crystal & symmetry & theory & result \\
\hline
LaScPd2 & P4/mmm & DFT-r2SCAN & mean Bader charge (La) 1.25 e; mean Bader charge (Sc) 1.61 e; mean Bader charge (Pd) -1.43 e \\
C₈H₃BrO₄Zn & P2₁/c, no. 14 & r²SCAN+rVV10 & elastic constant (C44) 22.2 GPa; elastic constant (C55) 5.9 GPa; elastic constant (C66) 13.8 GPa; elastic constant (C15) 2.4 GPa; elastic constant (C25) -4.0 GPa; elastic constant (C35) 3.2 GPa \\